Simulation summary

In experiments on bulk GaP (F-43m), the smallest direct gap is 2.9 eV (0 K). Calculations on the (110) face of zinc-blende gallium phosphide (9.6 Å thick film) with MS2 yield a calculated smallest direct gap of 1.800 eV.
Calculations on the (010) face of monoclinic BiSSbTe2 (space group C2/m) (4.2 Å thick film) with LDA yield a calculated smallest direct gap of 1.335 eV.